Calculated properties

Compound, System, Method, Remark, Result
process HCl + Zr(OH)3(OHf(OH)3) → HfCl(OH)3 + Zr(OH)4 in the aqueous phase, "undissociated molecules at 1 mol/L in pure water, no explicit solvent", PBE0-D3(BJ)/SMD//B3LYP-D4, checked against only a few measurements, ΔG at 25 °C -40.4 kJ/mol
CH2C* → CH2* + C* on Ni(111), -, optB88-vdW//rev-vdW-DF2, the same calculation in rev-vdW-DF2 missed its lab check, reaction barrier measured from the adsorbed reactant 1.68 eV
[WOF4(OH)]⁻ anion in water, "octahedral, singlet", B3LYP-D4/C-PCM with no outer waters, -, O–H bond length for the most positively charged H 0.973 Å; vibrational zero-point energy 64.3 kJ/mol; CN of W 6
gas-phase reaction Li(hfac) + H2O → Li(OH) + Hhfac, hfac: hexafluoroacetylacetonato, r2SCAN-D4//PBE0-D3(BJ), not checked against measurements, "heat of reaction at 298 K (ΔH, negative if exothermic) 183.0 kJ/mol"